Computed values

PBE0 run on Fe₄O₅ in #63 (remark: the magnetic order is undecided) finished: net spin moment = 0.5 μB per atom